First-principles data

The reaction C6H4N3* + H2O → benzotriazole + OH* at a full inhibitor layer of benzotriazole (bound by benzotriazole + OH* → C6H4N3* + H2O; 4.2 per nm²) on amorphous HfO2 with 6.7 OH per nm² (1.19 nm² cell) was studied in HSE06-D3(BJ)//r²SCAN+rVV10 (remark: r2SCAN+rVV10 missed its lab check on layers' densities and losses; one patch of a glass that a learned potential made), where its activation barrier (from the adsorbed state) equals 0.26 eV, its transition-state energy (relative to the separated reactants) equals -0.70 eV, its reaction energy (from the separated reactants to the adsorbed products) equals -0.75 eV, its reaction energy (from the separated reactants to the separated products) equals 0.28 eV and its desorption energy of the gaseous product equals 1.02 eV.
The reaction O-H* + Ru(EtCp)(dmpd) → O-Ru(EtCp)* + Hdmpd (Ru(EtCp)(dmpd) = (2,4-dimethylpentadienyl)(ethylcyclopentadienyl)ruthenium) at a full inhibitor layer of butylphosphonic acid (bound by BuPO3H2 + OH* → PC4H10O3* + H2O; 0.7 per nm²) on SiOCH model surface of methylated a-SiO2 (2.8 Si-CH3/nm², 1.4 OH/nm²) (at a gas pressure of 10 Pa, in a 1.45 nm² simulation cell) was studied in transition-state theory on HSE06-D3(BJ)//r²SCAN+rVV10 (remark: not checked against measurements; from a constrained structure, not a true saddle; one patch of a glass that a learned potential made; the slab may have a lower form; the top may be a constrained point on the way into the layer; with estimated vibrations), where its log10 of the rate constant of the reaction from the adsorbed state in s⁻¹ (250 °C) equals -7.5.
Mo(CO)6 adsorbed on a full inhibitor layer of pivalic acid (bound by tBuCOOH → C5H9O2* + ½ H2; 3.9 per nm²), less one molecule per cell, on TiN (100), bare (at a gas pressure of 10 Pa, in a 1.78 nm² simulation cell) was studied in transition-state theory on rev-vdW-DF2//r²SCAN+rVV10 (remark: not checked against measurements; its electronic state is in doubt; with estimated vibrations), where its log10 of the equilibrium fractional coverage by the intact molecule, ignoring reactions (250 °C) equals -10.5.
The reaction MoO2(acac)2 → MoO(acac)2* + O* (MoO2(acac)2 = bis(acetylacetonato)dioxomolybdenum) on Ru (0001), bare (in-plane cell area 1.57 nm²) was studied in rev-vdW-DF2//r²SCAN+rVV10 (remark: r2SCAN+rVV10 missed its lab check on barriers; an unconfirmed saddle), where its transition-state energy (relative to the separated reactants) equals -3.04 eV.
Within transition-state theory on optB88-vdW//r²SCAN+rVV10, the reaction [C4H9S]* + Hf(NMe2)4 → NMe2* + [C4H9S]Hf(NMe2)3 (Hf(NMe2)4 = tetrakis(dimethylamido)hafnium) at a full inhibitor layer of butanethiol (bound by BuSH → C4H9S* + ½ H2; 6.1 per nm²) on bare W(110) (1.48 nm² cell, gas at 10 Pa) (remark: not checked against measurements; an inhibitor lifts off the surface, over an unknown barrier; from a constrained structure, not a true saddle; with estimated vibrations) is found to have a log10 of the rate constant of the reaction from the adsorbed state in s⁻¹ (250 °C) of -68.1.
Within transition-state theory on optB88-vdW//r²SCAN+rVV10, (cyclopentadienyl)trimethoxohafnium adsorbed on a full inhibitor layer of acetylacetone (enol) (bound by Hacac → C5H7O2* + ½ H2; 2.7 per nm²) on Cu (111), bare (at a gas pressure of 10 Pa, in a 1.48 nm² simulation cell) (remark: not checked against measurements; the inhibitors move aside, over an unknown barrier; with estimated vibrations) is found to have a log10 of the equilibrium fractional coverage by the intact molecule, ignoring reactions (250 °C) of -7.4.